Computed values

According to r2SCAN+rVV10, Cl2MoO5W (space group #2) has a computed least direct gap of 1.97 eV.